With r2SCAN+rVV10, we obtain for a surface Ru atom (bonded to 9 Ru, and to O and C of the adsorbate; level with the adsorbate-free surface's top heavy atom; one of 2 alike) beside intact adsorbed Co(CO)3(NO) on uncovered (0001) face of ruthenium (surface coverage 0.99 nm⁻²) (remark: partly dissociated, with a bond stretched by over 18%) a shortest Ru–Ru bond length of 2.57 Å, a largest bonded Ru–Ru distance of 2.74 Å, a substrate–adsorbate bond distance d(Ru–O) of 2.30 Å and a substrate–adsorbate bond distance d(Ru–C) of 2.43 Å.